First-principles data

Cu5Ag3 (I4/mmm) by r2SCAN+D3(BJ)-ATM (remark: doubtful: the cell and its end members may not have kept one structure) → ΔH_mix from the Fm-3m end members Ag and Cu 143.3 meV per atom